Simulation summary

[r²SCAN] Pd5Zn2Sb [Fmm2], 121Sb Mössbauer spectrum: δ_IS (Sb, rel. to InSb) = 1.38 mm/s, eQV_zz(Sb) = -0.45 mm/s, principal component of the electric field gradient at the antimony site = 1.02 ×10²¹ V/m², asymmetry parameter of the electric field gradient at Sb = 0.91
[HSE] GaZrS [No. 129]: computed E_g = 0.00 eV
[r²SCAN] Sc2Ru4Ga3 [No. 12], Mössbauer signal from 99Ru nuclei: average isomer shift relative to Ru metal = -0.39 mm/s
[r²SCAN] YFeGe2 [No. 62]: cell volume per atom = 18.1 A^3/atom
[r²SCAN] La2Pd3Al4Sn [P-4m2]: principal component of the electric field gradient at the lanthanum site = 6.76 ×10²¹ V/m², asymmetry parameter of the electric field gradient at La = 0.70, magnitude of the La quadrupole coupling constant = 33.7 MHz, max. NQR freq. (La) = 6.84 MHz, principal component of the electric field gradient at the tin site = -13.3 ×10²¹ V/m², asymmetry parameter of the electric field gradient at Sn = 0.00
[r²SCAN] Sc2ZrNi4Ge2Si2 [No. 71]: absorption cross section per unit volume of a small sphere in water from 400 to 700 nm = 15 μm²/μm³, absorption cross section per unit volume of a small sphere in water from 700 to 1350 nm = 5.1 μm²/μm³
[r²SCAN] C15 LaRu2 [Fd-3m]: principal component of the electric field gradient at the lanthanum site = -2.87 ×10²¹ V/m², asymmetry parameter of the electric field gradient at La = 0.00, magnitude of the La quadrupole coupling constant = 14.3 MHz, max. NQR freq. (La) = 3.06 MHz, principal component of the electric field gradient at the ruthenium site = -4.80 ×10²¹ V/m², asymmetry parameter of the electric field gradient at Ru = 0.26
[r²SCAN+rVV10] C10H10N4 [No. 2]: occupation n_2p per C atom = 2.7, mean energy of the filled carbon 2p states measured from the valence band edge = -5.22 eV, occupation n_1s per H atom = 0.7, mean energy of the filled hydrogen 1s states measured from the valence band edge = -5.35 eV, occupation n_2p per N atom = 3.5, mean energy of the filled nitrogen 2p states measured from the valence band edge = -3.78 eV
[r²SCAN] MgVPt6 [No. 123]: principal component of the electric field gradient at the magnesium site = 0.27 ×10²¹ V/m², asymmetry parameter of the electric field gradient at Mg = 0.00, magnitude of the Mg quadrupole coupling constant = 1.31 MHz, max. NQR freq. (Mg) = 0.393 MHz, principal component of the electric field gradient at the vanadium site = -2.02 ×10²¹ V/m², asymmetry parameter of the electric field gradient at V = 0.00
[r²SCAN] Pt2Ag2Au3 [No. 12]: absorption cross section per unit volume of a small sphere in water from 400 to 700 nm = 20 μm²/μm³, absorption cross section per unit volume of a small sphere in water from 700 to 1350 nm = 4.7 μm²/μm³
[r²SCAN] MoPdPt [No. 44] (remark: metallic, and in good metals electrons carry most of the heat): bulk/shear modulus ratio = 2.15, speed of sound (longitudinal) = 5.44 km/s, transverse sound velocity = 2.91 km/s, average acoustic velocity = 3.25 km/s, θ_Debye = 393 K, κ_min = 1.0 W m⁻¹ K⁻¹
[r²SCAN] LaPt2In [No. 166]: absorption cross section per unit volume of a small sphere in water from 400 to 700 nm = 19 μm²/μm³, absorption cross section per unit volume of a small sphere in water from 700 to 1350 nm = 6.3 μm²/μm³
[r²SCAN+U] RbCeCr2O8 [No. 12]: distance to the convex hull = 59 meV/atom, crystallographic density D_x = 3.34 g/cm^3
[HSE] NaSrI3 [No. 174]: computed smallest direct gap = 4.76 eV, computed electronic band gap E_g with SOC included = 4.15 eV, computed direct band gap with SOC = 4.43 eV
[r²SCAN+rVV10] CaSn2P2 [P63/mmc] (remark: elastically unstable): elastic tensor component C11 = 86.8 GPa, elastic tensor component C12 = 19.6 GPa, elastic tensor component C13 = 7.3 GPa, elastic tensor component C33 = 24.4 GPa, elastic tensor component C44 = -7.6 GPa
[r²SCAN+rVV10] Tl4Pd3Cl10 [No. 122]: occupation n_6s per Tl atom = 1.9, mean energy of the filled thallium 6s states measured from the valence band edge = -3.35 eV, occupation n_6p per Tl atom = 0.8, occupation n_4d per Pd atom = 8.8, mean energy of the filled palladium 4d states measured from the valence band edge = -1.86 eV, occupation n_3p per Cl atom = 5.4